First-principles data

formula & case & method & net spin moment inside the atomic spheres of the AlF at 13.76 fs [μB] & net spin moment inside the atomic spheres of the AlF at 28.19 fs [μB] & net spin moment inside the atomic spheres of the AlF at 44.61 fs [μB] & net spin moment inside the atomic spheres of the AlF at 70.34 fs [μB] & net spin moment inside the atomic spheres of the AlF at 119.37 fs [μB] & net spin moment inside the atomic spheres of the AlF at 168.41 fs [μB] \\
\hline
(111) surface of aluminum, initially bare, with 10.9 fluorine atoms added per square nanometer & recoil ejection of AlF from the surface, recoil of 4.375 eV along the outward normal given to the entire AlF group with the ligands it shares with neighbours, 6 Al–Al and 1 F–Al surface bonds, Al 4.28 Å beneath the top atom, cell area 0.83 nm², 0 K, one trajectory & r²SCAN molecular dynamics & 0.00 & 0.00 & 0.00 & 0.00 & 0.00 & 0.00 \\